{"compound": "monoclinic Hf4CN3", "space_group": "C2/m, no. 12", "method": "DFT (PBE)", "formation enthalpy [eV atom⁻¹]": -1.62}